Simulation summary

InGa in No. 12 by LAK → N(E) within ~0.2 eV of EF 0.370 states/eV per atom, mean Fermi velocity ⟨vF⟩ 14.54 10⁵ m/s
RuO2 in No. 136, -1.2% isotropic strain within the (001) plane by GGA-PBEsol → N(E) within ~0.2 eV of EF 0.538 states/eV per atom, strain energy Es 4.342 meV atom⁻¹, average in-plane stress (tensile positive) -5.418 GPa
CoPtCu4 in No. 166 by GGA-PBEsol → N(E) within ~0.2 eV of EF 1.111 states/eV per atom, near-EF spin polarization -58.93 %, maximum local spin moment 1.517 μB
VNbO4 in No. 65, +3% uniaxial deformation along [010], cell otherwise fixed by GGA-PBE → N(E) within ~0.2 eV of EF 0.534 states/eV per atom, near-EF spin polarization 84.24 %, maximum local spin moment 1.640 μB, strain energy Es 9.726 meV atom⁻¹, uniaxial stress (tension positive) 9.219 GPa
Sn5C3Ge2 in No. 156 by DFT-LDA → N(E) within ~0.2 eV of EF 0.251 states/eV per atom
ZrNb2N3 in No. 139 by DFT-LDA → N(E) within ~0.2 eV of EF 0.429 states/eV per atom
CuSnO2 in No. 99 by DFT-LDA (remark: doubtful: it relaxed to a cell whose proportions differ from the given one's by over 8%) → N(E) within ~0.2 eV of EF 0.469 states/eV per atom, mean Fermi velocity ⟨vF⟩ 3.322 10⁵ m/s, GH 27.02 GPa, Young's modulus (Voigt–Reuss–Hill average) 70.53 GPa, elastic constant C11 199.5 GPa, elastic constant C12 102.4 GPa
D022 MoAl3 by r²SCAN → N(E) within ~0.2 eV of EF 0.665 states/eV per atom, mean Fermi velocity ⟨vF⟩ 3.654 10⁵ m/s
MoNiSi in No. 216 by GGA-PBEsol → N(E) within ~0.2 eV of EF 1.074 states/eV per atom, mean Fermi velocity ⟨vF⟩ 2.079 10⁵ m/s, near-EF spin polarization 19.01 %, maximum local spin moment 0.903 μB
TiGa in No. 129 by WC → N(E) within ~0.2 eV of EF 0.920 states/eV per atom, mean Fermi velocity ⟨vF⟩ 2.705 10⁵ m/s
SnPtSe4 in No. 164 by GGA-PBE → N(E) within ~0.2 eV of EF 0.165 states/eV per atom
Ag by GGA-PBE → N(E) within ~0.2 eV of EF 0.275 states/eV per atom, mean Fermi velocity ⟨vF⟩ 13.93 10⁵ m/s, GH 27.25 GPa, Young's modulus (Voigt–Reuss–Hill average) 74.37 GPa, elastic constant C11 111.0 GPa, elastic constant C12 81.71 GPa; vs observed: shear modulus 30 GPa (fcc), Young's modulus 83 GPa (fcc), C11 122.2 GPa (fcc, single crystal, 298 K, adiabatic), C12 93.4 GPa (A1, single crystal, 298 K, adiabatic)
TiNbS4 in No. 166 by DFT-LDA → N(E) within ~0.2 eV of EF 0.609 states/eV per atom
KCuMoN2 in No. 115, ε_[100] = -0.5%, uniaxial by BLYP → N(E) within ~0.2 eV of EF 0.570 states/eV per atom
L12 Pt3Mn in No. 221, at the lattice parameters of Pt3Zn by DFT-LDA → N(E) within ~0.2 eV of EF 0.857 states/eV per atom, near-EF spin polarization 35.80 %, maximum local spin moment 3.554 μB; vs observed: unstrained Pt3Mn (Cu3Au type, Pm-3m): ordered moment 3.64 μB (for Mn)
SbBN2 in No. 187, at the lattice parameters of AlBN2 by DFT-LDA → N(E) within ~0.2 eV of EF 0.401 states/eV per atom
PbSiCSn in No. 160 by GGA-PBE → N(E) within ~0.2 eV of EF 0.278 states/eV per atom
SnN in No. 225 by GGA-PBEsol → N(E) within ~0.2 eV of EF 0.456 states/eV per atom, mean Fermi velocity ⟨vF⟩ 8.135 10⁵ m/s, GH 47.38 GPa, Young's modulus (Voigt–Reuss–Hill average) 128.2 GPa, elastic constant C11 207.4 GPa, elastic constant C12 114.6 GPa
Sn4PbGe3 in Pm, +1.5% shear strain between [010] and [001] by GGA-PBEsol → N(E) within ~0.2 eV of EF 0.111 states/eV per atom, strain energy Es 0.360 meV atom⁻¹, shearing stress 0.247 GPa
ZrTaC in No. 160, at the lattice parameters of TiTaC by MS2 → N(E) within ~0.2 eV of EF 0.571 states/eV per atom, mean Fermi velocity ⟨vF⟩ 4.403 10⁵ m/s
ScCu in Pm-3m, on the lattice of ScAg by GGA-PBE → N(E) within ~0.2 eV of EF 0.826 states/eV per atom, mean Fermi velocity ⟨vF⟩ 4.271 10⁵ m/s, GH 26.39 GPa, Young's modulus (Voigt–Reuss–Hill average) 65.27 GPa, elastic constant C11 72.68 GPa, elastic constant C12 25.60 GPa
Zr2CdP2 in No. 99, 10 GPa by GGA-PBE → N(E) within ~0.2 eV of EF 0.585 states/eV per atom
Ni4GeSi3 in No. 6, -3% isotropic strain within the (001) plane by PW91 → N(E) within ~0.2 eV of EF 0.308 states/eV per atom
rutile-type TaO2 by DFT-LDA → N(E) within ~0.2 eV of EF 0.394 states/eV per atom
ZrSi2-type HfSi2 by DFT-LDA → N(E) within ~0.2 eV of EF 0.214 states/eV per atom, ΔE relative to Fddd -58.06 meV atom⁻¹
MnCoPdNi in No. 47, -1% isotropic strain within the (001) plane by DFT-LDA → N(E) within ~0.2 eV of EF 1.457 states/eV per atom, near-EF spin polarization 8.33 %, maximum local spin moment 2.809 μB
ZnInGe in No. 216, at the lattice parameters of LiInGe by r²SCAN → N(E) within ~0.2 eV of EF 0.457 states/eV per atom, mean Fermi velocity ⟨vF⟩ 9.873 10⁵ m/s
Co2Au3In3 in No. 156, ε_[0001] = +3%, uniaxial by rVV10 → N(E) within ~0.2 eV of EF 0.670 states/eV per atom, near-EF spin polarization -29.30 %, maximum local spin moment 1.756 μB, uniaxial stress (tension positive) 0.207 GPa
FeCo7 in Cmm2 by GGA-PBE → N(E) within ~0.2 eV of EF 0.866 states/eV per atom, near-EF spin polarization -66.20 %, maximum local spin moment 2.589 μB
GaAlO3 in Pm-3m by DFT-LDA → N(E) within ~0.2 eV of EF 0.400 states/eV per atom
ZrTaC2 in No. 123, shear strain of +2.25% between the [001] and [110] directions by GGA-PBE → N(E) within ~0.2 eV of EF 0.286 states/eV per atom, mean Fermi velocity ⟨vF⟩ 7.402 10⁵ m/s, strain energy Es 3.287 meV atom⁻¹, shearing stress 3.889 GPa
Ta2NbN3 in P-6, -1% biaxial strain in the (10-10) plane by GGA-PBEsol (remark: doubtful: the average over energy may be far from the value at the Fermi level itself, and can even change the other way) → N(E) within ~0.2 eV of EF 0.104 states/eV per atom